Within r2SCAN+rVV10, Mg2BC2N2(CN) (P3m1) is found to have a net magnetic moment of 0.00 μB/atom.